Crystal & Theory & Remark & Result \\
\hline
P63/mmc AlTi4N3(0001) on Pnma CaZrO3(001) & r²SCAN+rVV10 & - & shortest distance across the interface 2.02 Å; interface dipole potential 2.67 eV \\
tungsten mononitride (10$\bar{1}$0) [P$\bar{6}$m2]/ZrRu(100) [Pm$\bar{3}$m] interface & r²SCAN+rVV10 & - & separation work 4.17 J/m2; shortest distance across the interface 2.11 Å; contact potential 0.851 eV \\
molybdenum ditelluride/tin disulfide heterobilayer & r²SCAN+rVV10 & unreliable, as it has next to no gap & interlayer binding energy 14.6 meV Å⁻²; interlayer distance d 3.65 Å; interface dipole energy -0.0524 eV \\
molybdenum mononitride (10$\bar{1}$0) [P6$_3$mc]/potassium zinc fluoride (100) [Pm$\bar{3}$m] interface & r²SCAN+rVV10 & this method failed a lab check: work of separation & separation work 1.67 J/m2 \\
Mo on AlAs(110) & DFT-r2SCAN & - & interfacial energy 1.40 J/m2 \\
WTeS/zirconium disulfide heterobilayer & r²SCAN+rVV10 with HSE06 band edges & this method failed a lab check: barrier for holes & VBO (ZrS$_2$ − WTeS) -0.930 eV \\
tungsten(110) [Im$\bar{3}$m]/hafnium silicate (101) [I4$_1$/amd] interface & r²SCAN+rVV10 & - & shortest distance across the interface 2.22 Å; interface dipole potential 1.98 eV \\
I4/mmm TaNi2(001) on Fm-3m TaN(100) & r²SCAN+rVV10 & - & separation work 3.46 J/m2; shortest distance across the interface 1.98 Å; contact potential 2.10 eV \\